First-principles data

crystal  symmetry  system  method  shortest Zn-O distance (among the unstrained crystal's neighbours, at the highest stress) [Å]  longest Zn-O distance (among the unstrained crystal's neighbours, at the highest stress) [Å]
hexagonal ZnO  No. 186  wurtzite-type, sheared along [-12-10] on (10-10) with the remaining stresses relaxed to zero  r2SCAN  1.98  1.99